DFT results

When substitutional Ge on the Al site neighboring substitutional Li on the Al site (Ge_Al–Li_Al) in aluminium nitride (ground-state structure at each charge state q) is calculated with HSE06 (remark: not checked against measurements), the E(1-/0) - E_VBM is 1.35 eV, the pressure derivative of the (0/-1) level position above the valence-band maximum is -2 meV/GPa and the rate of change with pressure of EC − ET for the (0/-1) level is 45 meV/GPa. We ran r2SCAN+rVV10 on r2SCAN geometries on interstitial Ir in amorphous GeSe2 (lowest-energy site per supercell, averaged over supercells) (remark: not checked against measurements; a learned potential made the glass; the guest binds to a flaw of the glass in some cells; inside a band) and found that its E(1+/2+) - E_VBM is -0.47 eV. We ran HSE06 on substitutional F on the O site neighboring substitutional In on the Hf site (F_O–In_Hf) in m-hafnium(IV) oxide (ground-state structure at each charge state q) (remark: its two charges lie on unlike sites or axes; not checked against measurements) and found that its E(2-/0) - E_VBM is 5.26 eV, its pressure derivative of the (0/-2) level position above the valence-band maximum is 14 meV/GPa and its rate of change with pressure of EC − ET for the (0/-2) level is -14 meV/GPa. We ran HSE06 on Co in an interstitial position (Co_i) in ordered Mg0.75Cd0.25Te [P-43m, cubic] (alloy with ordered site occupancies) (remark: a lower state may be missing; spin-orbit coupling matters here, and is left out; less sure for a partly filled d or f shell; the host's gap may be too narrow; this method missed its lab check) and found that its E(1+/2+) - E_VBM is 0.71 eV, its E_CBM - E(1+/2+) is 2.05 eV, its E(1-/1+) - E_VBM is 2.52 eV and its E_CBM - E(1-/1+) is 0.24 eV. When substitutional Hf on the Al site neighboring substitutional N on the O site (Hf_Al–N_O) in theta-aluminum(III) oxide (ground-state structure at each charge state q) is calculated with HSE06 (remark: not checked against measurements), the E(1-/0) - E_VBM is 6.17 eV, the pressure derivative of the (0/-1) level position above the valence-band maximum is 9 meV/GPa and the rate of change with pressure of EC − ET for the (0/-1) level is 37 meV/GPa. When substitutional K on the Al site (K_Al) in ordered Ga0.125Al0.875N [Cm, monoclinic] (alloy with ordered site occupancy, 2a crystallographic site with 4 adjacent nitrogen atoms, 1.90 Å away on average) is calculated with r2SCAN with HSE06 band edges + a polaron self-interaction correction (remark: a lower state may be missing; the host's gap may be too narrow), the E(2-/1-) - E_VBM is 2.61 eV and the E_CBM - E(2-/1-) is 2.62 eV. When substitutional Hf on the Si site neighboring substitutional Zr on the Si site (Hf_Si–Zr_Si) in quartz (silicon(IV) oxide) [P3_221, trigonal] (ground-state structure at each charge state q) is calculated with DD-r2SCAN (remark: the pair may not be bound; not checked against measurements), the E(0/1+) - E_VBM is 2.57 eV. When substitutional Au on the Y site (Au_Y) in YAl3N4 [Cm, monoclinic] (alloy with ordered site occupancies) is calculated with r2SCAN with HSE06 band edges (remark: spin-orbit coupling matters here, and is left out; less sure for a partly filled d or f shell; the host's gap may be too narrow), the E(1-/0) - E_VBM is 1.75 eV, the E_CBM - E(1-/0) is 1.96 eV, the E(2-/1-) - E_VBM is 2.53 eV and the E_CBM - E(2-/1-) is 1.18 eV.